Simulation summary

* Mg3ZrRh4 (P4/mmm): DFT (r2SCAN) volume-normalized absorption cross section of a small nanosphere in water (400–700 nm) 18 μm²/μm³, volume-normalized absorption cross section of a small nanosphere in water (700–1350 nm) 5.8 μm²/μm³
* CsCl-type SmCd (Pm-3m): DFT (r2SCAN) volume-normalized absorption cross section of a small nanosphere in water (400–700 nm) 18 μm²/μm³, volume-normalized absorption cross section of a small nanosphere in water (700–1350 nm) 6.1 μm²/μm³
* MnAu4Bi (P4/mmm): DFT (r2SCAN) volume-normalized absorption cross section of a small nanosphere in water (400–700 nm) 17 μm²/μm³, volume-normalized absorption cross section of a small nanosphere in water (700–1350 nm) 3.5 μm²/μm³
* CaYAg10 (Pmmm): DFT (r2SCAN) volume-normalized absorption cross section of a small nanosphere in water (400–700 nm) 44 μm²/μm³, volume-normalized absorption cross section of a small nanosphere in water (700–1350 nm) 2.7 μm²/μm³
* La3AuGa2 (P4/mmm): DFT (r2SCAN) volume-normalized absorption cross section of a small nanosphere in water (400–700 nm) 20 μm²/μm³, volume-normalized absorption cross section of a small nanosphere in water (700–1350 nm) 3.9 μm²/μm³
* CrPt8 (I4/mmm): DFT (r2SCAN) volume-normalized absorption cross section of a small nanosphere in water (400–700 nm) 12 μm²/μm³, volume-normalized absorption cross section of a small nanosphere in water (700–1350 nm) 2.5 μm²/μm³
* YAu2Zn3 (C2/m): DFT (r2SCAN) volume-normalized absorption cross section of a small nanosphere in water (400–700 nm) 18 μm²/μm³, volume-normalized absorption cross section of a small nanosphere in water (700–1350 nm) 3.5 μm²/μm³
* Zr2Zn2GaAl (P-6m2): DFT (r2SCAN) volume-normalized absorption cross section of a small nanosphere in water (400–700 nm) 13 μm²/μm³, volume-normalized absorption cross section of a small nanosphere in water (700–1350 nm) 5.2 μm²/μm³
* SrZn3In9 (C2/m): DFT (r2SCAN) volume-normalized absorption cross section of a small nanosphere in water (400–700 nm) 5.5 μm²/μm³, volume-normalized absorption cross section of a small nanosphere in water (700–1350 nm) 1.6 μm²/μm³
* Y2Pd5Pt (Pbam): DFT (r2SCAN) volume-normalized absorption cross section of a small nanosphere in water (400–700 nm) 8.1 μm²/μm³, volume-normalized absorption cross section of a small nanosphere in water (700–1350 nm) 6.1 μm²/μm³
* Mg2Hf2Ir3 (R-3m): DFT (r2SCAN) volume-normalized absorption cross section of a small nanosphere in water (400–700 nm) 19 μm²/μm³, volume-normalized absorption cross section of a small nanosphere in water (700–1350 nm) 6.1 μm²/μm³
* TaBS (R-3m): r2SCAN+rVV10 volume-normalized absorption cross section of a small nanosphere in water (400–700 nm) 12 μm²/μm³, volume-normalized absorption cross section of a small nanosphere in water (700–1350 nm) 6.4 μm²/μm³
* YHfB4 (P6/mmm): DFT (r2SCAN) volume-normalized absorption cross section of a small nanosphere in water (400–700 nm) 11 μm²/μm³, volume-normalized absorption cross section of a small nanosphere in water (700–1350 nm) 13 μm²/μm³
* Hf5Si4 (P63/mcm): DFT (r2SCAN) volume-normalized absorption cross section of a small nanosphere in water (400–700 nm) 13 μm²/μm³, volume-normalized absorption cross section of a small nanosphere in water (700–1350 nm) 5.1 μm²/μm³
* YNi2P2 (I4/mmm): DFT (r2SCAN) volume-normalized absorption cross section of a small nanosphere in water (400–700 nm) 16 μm²/μm³, volume-normalized absorption cross section of a small nanosphere in water (700–1350 nm) 6.0 μm²/μm³
* Sr2Pt4AlGe3 (P-4m2): DFT (r2SCAN) volume-normalized absorption cross section of a small nanosphere in water (400–700 nm) 29 μm²/μm³, volume-normalized absorption cross section of a small nanosphere in water (700–1350 nm) 6.0 μm²/μm³